First-principles data

When atomic Co adsorbed on Al/Co-terminated CoAl(110) precovered with 2.2 I per nm² (0.91 nm² cell) is calculated with rev-vdW-DF2, the d_min(Co_ads-Co_surf) is 2.22 angstrom and the minimum bond length from adsorbed-species cobalt to surface aluminum is 2.60 angstrom.